DFT results

| Crystal | System | Functional | Remark | Additional specific resistance due to the solute [fΩ m²] | Resistance–area product (RA) [fΩ m²] | Electron reflection coefficient R (mean) [%] | Conductance per area from the Landauer formula [×10¹⁵ S/m²] |
|---|---|---|---|---|---|---|---|
| MnP-type NiSi (111) twin boundary with B in place of Si | 0.88 solute atoms per nm² | r2SCAN + Landauer transport | this method missed its lab check on pure metals' clean boundaries; may not be converged | 0.010 | 1.56 | 48.9 | 0.3127 |
| fcc Al Σ5 (210)[001] symmetric tilt grain boundary with Ni segregant | interstitial, 2.8 solute atoms per nm² | r2SCAN + Landauer transport | this method missed its lab check on pure metals' clean boundaries; may not be converged | 0.040 | 0.476 | 40.2 | 0.8443 |